Calculated properties

## tetragonal WSiO4 (#109)
rSCAN results
remark: doubtful: it includes the strain energy of another functional's geometry
formation energy: -2.31 eV per atom

## tetragonal ordered Cr2Al0.5Ga0.5 (#129), 2:2 superlattice
PBEsol results
formation energy: -0.09 eV per atom